Calculated properties

rev-vdW-DF2 predicts that VSTe (R3̄m) has an average DOS within approximately ±0.2 eV of the Fermi level of 0.855 states/eV per atom, a spin polarization near E_F of 45.24 % and a largest atomic spin magnetic moment of 1.038 μ_B.
optB86b-vdW predicts that AgTi (Pmma) has an average DOS within approximately ±0.2 eV of the Fermi level of 0.979 states/eV per atom, a mean magnitude of the group velocity on the Fermi surface of 2.949 10⁵ m/s, a spin polarization near E_F of 4.67 % and a largest atomic spin magnetic moment of 0.837 μ_B.